Calculated properties

Compound & Space group & Theory & Remark & ΔH$_{mix}$ relative to MgO (Fm$\bar{3}$m) and BaO (Fm$\bar{3}$m) [meV/atom] \\
\hline
BaMgO$_2$ & P4/mmm, tetragonal & LDA (VWN) & doubtful: it includes the strain energy of another functional's geometry & 635.9 \\